First-principles data

DFT (r2SCAN) run on amorphous hafnium oxide–Sb3Zr interface (remark: a learned potential made the glass; this method failed a lab check: effective work function on HfO₂) finished: effective work function (EWF) = 4.281 eV
DFT (r2SCAN) run on largely disordered LuTa on amorphous ZrO2 (remark: a learned potential made the glass; this method failed its lab check) finished: effective work function (EWF) = 3.523 eV
DFT (r2SCAN) run on amorphous zirconia–crystalline PtW interface, interfacial oxygen 7 nm⁻² (remark: a learned potential made the glass; this method failed its lab check) finished: effective work function (EWF) = 5.282 eV
DFT (r2SCAN) run on amorphous hafnium oxide–crystalline Nb3WC4 interface (remark: a learned potential made the glass; this method failed its lab check) finished: effective work function (EWF) = 4.105 eV
DFT (r2SCAN) run on amorphous zirconia–CrTa interface (remark: a learned potential made the glass; this method failed a lab check: effective work function on HfO₂) finished: effective work function (EWF) = 3.971 eV
DFT (r2SCAN) run on Hf3Mn on amorphous HfO2 (remark: a learned potential made the glass; this method failed a lab check: effective work function on HfO₂) finished: effective work function (EWF) = 3.551 eV
DFT (r2SCAN) run on amorphous hafnium oxide–largely disordered TaTl interface, interfacial oxygen 7 nm⁻² (remark: a learned potential made the glass; this method failed its lab check) finished: effective work function (EWF) = 4.331 eV
DFT (r2SCAN) run on amorphous hafnium oxide–Ir3Sb interface (remark: a learned potential made the glass; this method failed a lab check: effective work function on HfO₂) finished: effective work function (EWF) = 4.782 eV
DFT (r2SCAN) run on largely disordered La3Ru on amorphous HfO2 with 4.5 O/nm² between them (remark: a learned potential made the glass; this method failed its lab check) finished: effective work function (EWF) = 3.242 eV
DFT (r2SCAN) run on crystalline HfC on amorphous ZrO2 (remark: a learned potential made the glass; this method failed its lab check) finished: effective work function (EWF) = 4.291 eV
DFT (r2SCAN) run on amorphous zirconia–crystalline NbWC2 interface (remark: a learned potential made the glass; this method failed its lab check) finished: effective work function (EWF) = 4.102 eV
DFT (r2SCAN) run on amorphous hafnium oxide–crystalline ReRu interface, interfacial oxygen 2 nm⁻² (remark: a learned potential made the glass; this method failed its lab check) finished: effective work function (EWF) = 4.455 eV
DFT (r2SCAN) run on Co3Ta on amorphous HfO2 (remark: a learned potential made the glass; this method failed a lab check: effective work function on HfO₂) finished: effective work function (EWF) = 4.028 eV
DFT (r2SCAN) run on amorphous alumina–largely disordered Mg3Hf interface, interfacial oxygen 7 nm⁻² (remark: a learned potential made the glass; this method failed its lab check) finished: effective work function (EWF) = 3.397 eV
DFT (r2SCAN) run on amorphous alumina–CuPb interface (remark: a learned potential made the glass; this method failed a lab check: effective work function on HfO₂) finished: effective work function (EWF) = 4.199 eV
DFT (r2SCAN) run on amorphous hafnium silicate–Ru3Nb interface (remark: a learned potential made the glass; this method failed a lab check: effective work function on HfO₂) finished: effective work function (EWF) = 4.528 eV
DFT (r2SCAN) run on amorphous silica–zirconium trialuminide interface (remark: a learned potential made the glass) finished: effective work function (EWF) = 4.022 eV, metal work function after separation from the dielectric = 4.108 eV, W_sep (unrelaxed) = 0.817 J/m2
DFT (r2SCAN) run on amorphous hafnium oxide–trititanium aluminide interface (remark: a learned potential made the glass; this method failed a lab check: effective work function on HfO₂) finished: effective work function (EWF) = 3.520 eV
DFT (r2SCAN) run on amorphous hafnium oxide–crystalline Ir3Zn interface, interfacial oxygen 4.5 nm⁻² (remark: a learned potential made the glass; this method failed its lab check) finished: effective work function (EWF) = 5.492 eV
DFT (r2SCAN) run on amorphous hafnium silicate–crystalline W3HfN4 interface, interfacial oxygen 7 nm⁻² (remark: a learned potential made the glass; this method failed its lab check) finished: effective work function (EWF) = 5.275 eV
DFT (r2SCAN) run on amorphous alumina–NbTl interface (remark: a learned potential made the glass; this method failed a lab check: effective work function on HfO₂) finished: effective work function (EWF) = 4.290 eV
DFT (r2SCAN) run on amorphous alumina–crystalline CuRe interface, interfacial oxygen 2 nm⁻² (remark: a learned potential made the glass; this method failed its lab check) finished: effective work function (EWF) = 4.734 eV
DFT (r2SCAN) run on amorphous alumina–crystalline W3ZrN4 interface, interfacial oxygen 7 nm⁻² (remark: a learned potential made the glass; this method failed its lab check) finished: effective work function (EWF) = 5.594 eV
DFT (r2SCAN) run on amorphous alumina–crystalline Hf3ScN4 interface (remark: a learned potential made the glass; this method failed its lab check) finished: effective work function (EWF) = 2.880 eV